Computed values

zinc-blende InP (space group F-43m), In on P's site, charge +2, spin 1, about C3v symmetry, nucleus: P with 4 In at 2.54 to 2.59 Å, 3.99 Å from the atom with the most spin, mean of 3 alike
functional: PBEsol on HSE06 geometries
remark: the ground state is unsure; the isotropic part lacks core polarization; in a test radical the isotropic part was over 25% off the all-electron value
isotropic ³¹P hyperfine coupling a: 24.0 MHz
axial ³¹P hyperfine coupling b (A∥ = a + 2b): 7.77 MHz

zinc-blende GaP (space group F4̄3m), Au_{Ga}, charge -1, spin 1/2, about Cs symmetry, nucleus: P with 4 Ga at 2.35 to 2.37 Å, 3.84 Å from the atom with the most spin
functional: PBEsol on HSE06 geometries
remark: the isotropic part lacks core polarization; in a test radical the isotropic part was over 25% off the all-electron value
isotropic ³¹P hyperfine coupling a: 16.9 MHz
axial ³¹P hyperfine coupling b (A∥ = a + 2b): 7.33 MHz